| Compound | Symmetry | Method | Result |
|---|---|---|---|
| YLiSTe | #166 | LDA | cell volume per atom 23.5 Å³ per atom |
| KRb3Mg4Bi4 | I4mm | PBEsol0 | calculated bandgap 1.49 eV |